DFT-PBEsol run on CoMn2O6, nanosheet finished: work function Φ = 7.59 eV
DFT-r2SCAN run on Sn2NiPd (P-3m1), (10-10) face, 13.9 Å film finished: work function Φ = 4.30 eV
DFT-r2SCAN run on SrMg2In6 (Immm), (100) surface, 6.7 Å film (remark: doubtful: the cells may differ in a second way, such as a distortion that only some of them made, so their differences needn't come from the stated change) finished: work function Φ = 3.63 eV
DFT-PBEsol run on Sc2GeS (R-3m), (10-10) face, 4.3 Å film finished: work function Φ = 3.55 eV
DFT-PBEsol run on Zn4Pt5Zr (P4/mmm), (110) face, 8.2 Å film finished: work function Φ = 4.54 eV
optB88-vdW run on Fe2LaC2 (Fddd), (010) face, 6.4 Å film finished: work function Φ = 3.06 eV
DFT-r2SCAN run on TaVCSe2, substitutional Br impurity at the Se site (Br_Se) (next to 3 Ta) in a sheet, 12.5% Br (remark: doubtful) finished: work function Φ = 4.52 eV
DFT-r2SCAN run on Hf6CuZn5 (Immm), (001) surface, 13.8 Å film finished: work function Φ = 4.40 eV
DFT-HSE06 run on Ga2NbZr3C2 (P3m1), (11-20) face, 4.9 Å film finished: work function Φ = 3.45 eV
DFT-HSE06 run on GaPdNb (I4mm), (110) face, 6.1 Å film finished: work function Φ = 4.25 eV
DFT-HSE06 run on Mo3TaS4Se4, nanosheet (remark: doubtful) finished: work function Φ = 5.65 eV
AM05 run on RuCo2Ni2 (C2/m), (100) surface, 7.2 Å film finished: work function Φ = 4.71 eV